Pb6SSe5 (C2/m), point defect P_Se (site 3 of 3), 20% P doping
functional: LDA
calculated E_gap (HOMO-LUMO): 0.000 eV

Ga4Al2P5N (C2), point defect Pb_Al, substitution level 1/6
functional: r2SCAN
unit cell dimension a: 5.349 Å
b-axis lattice constant: 15.87 Å
c lattice constant: 5.341 Å
mean separation between the doped site and its nearest neighbour (NN): 2.459 Å
change in average atomic volume: 2.645 %